Calculated properties

Within a mean-field microkinetic model on RPBE//rev-vdW-DF2 (worse than guessing on published processes), thermal (plasma-free) ALD of Mo on Mo(111), MoCl$_{4}$ + SiH$_{4}$ chemistry (doses: 10 Pa for 2 s then 100 Pa for 10 s, with 5 s purges) (remark: this model missed its lab check; some by-products' volatility is assumed; self-limited growth, with solid MoSi2 favoured) is found to have a net Mo atom uptake per ALD cycle at 200 °C of 1.1 atoms/nm² and a net Mo atom uptake per ALD cycle at 300 °C of 2.5 atoms/nm².